DFT results

r2SCAN+rVV10 gives I4/mmm In(001) on F-43m AlP(110) a shortest interatomic distance across the interface of 2.62 Å and a dipole-induced potential shift at the interface of -0.85 eV.

r2SCAN+rVV10 gives C15 MgCu<sub>2</sub>(111)/fluorite-type NiSi<sub>2</sub>(111) a work of separation W<sub>sep</sub> of 2.69 J m-2, a shortest interatomic distance across the interface of 2.22 Å and a ΔΦ (film relative to the substrate) of -0.17 eV.

r2SCAN+rVV10 with HSE06 band edges gives monolayer ZrSSe stacked on monolayer MoSSe a conduction band offset E<sub>c</sub>(top layer) − E<sub>c</sub>(bottom layer) of -1.254 eV.

r2SCAN+rVV10 predicts that CsCl-type PrHg(110)/trigonal GeO<sub>2</sub>(10-10) has a shortest interatomic distance across the interface of 2.30 Å.

r2SCAN+rVV10 predicts that monolayer W<sub>0.75</sub>Mo<sub>0.25</sub>Se<sub>2</sub> stacked on monolayer MoSeTe has an areal binding energy of 17.43 meV Å⁻², an interlayer distance of 3.745 Å and an interface dipole (ID) of 0.052 eV.

r2SCAN+rVV10 with HSE06 band edges predicts that I4/mcm Fe2B(101) on Fm-3m NaBr(100) (remark: this method failed a lab check: a barrier's change between two metals on one substrate) has a barrier height Φ<sub>Bn</sub> of 1.68 eV and a barrier height Φ<sub>Bp</sub> of 3.66 eV.

r2SCAN+rVV10 gives Pnma Ni2Si(001) on P2/c ScNbO4(110) (remark: this method failed a lab check: work of separation) a work of separation W<sub>sep</sub> of 1.86 J m-2.

r2SCAN+rVV10 with HSE06 band edges predicts that a film of tetragonal CuAlS<sub>2</sub>(110) on cubic PbS(110) has a valence band offset E<sub>v</sub>(film) − E<sub>v</sub>(substrate) of -0.41 eV.

r2SCAN+rVV10 gives Pm-3m YAg(111) on R-3c Ga2O3(0001) a shortest interatomic distance across the interface of 2.30 Å and a dipole-induced potential shift at the interface of -1.19 eV.

r2SCAN+rVV10 gives Fm-3m Cu(111) on F-43m GaP(111)B a shortest interatomic distance across the interface of 2.29 Å and a dipole-induced potential shift at the interface of -0.78 eV.

r2SCAN+rVV10 gives Cmce Ga(100) on P63mc BeO(10-10) (remark: this method failed a lab check: work of separation) a work of separation W<sub>sep</sub> of 0.47 J m-2.

HSE06 predicts that C in place of As at the interface of TiN(001) on In0.5Ga0.5As(001) (1.44×10¹⁴ per cm²) (remark: the Fermi level reaches a band edge; a coarse k-mesh; an idealized interface; the same calculation in r2SCAN failed its lab check on Si and Ge) has an n-SBH shift relative to the undoped interface of 0.84 eV.

r2SCAN gives β-Ga<sub>2</sub>O<sub>3</sub>(100) with a NiSi<sub>2</sub> overlayer an interfacial energy σ of 1.51 J m-2.

r2SCAN+rVV10 with HSE06 band edges gives Fm-3m LaTe(100) on I4/mmm Sr4As2O(101) (remark: this method failed a lab check: a barrier's change between two metals on one substrate) a barrier height Φ<sub>Bn</sub> of 0.30 eV and a barrier height Φ<sub>Bp</sub> of 1.45 eV.

r2SCAN+rVV10 with HSE06 band edges gives a film of orthorhombic GeSe(001) on tetragonal CaHI(001) a valence band offset E<sub>v</sub>(film) − E<sub>v</sub>(substrate) of 1.88 eV and a conduction band offset E<sub>c</sub>(film) − E<sub>c</sub>(substrate) of -0.70 eV.

r2SCAN+rVV10 with HSE06 band edges predicts that C15 MgCu<sub>2</sub>(100) on orthorhombic InGaN<sub>2</sub>(010) [wurtzite (10-10)] (remark: this method failed a lab check: a barrier's change between two metals on one substrate) has a barrier height Φ<sub>Bn</sub> of 0.29 eV and a barrier height Φ<sub>Bp</sub> of 1.31 eV.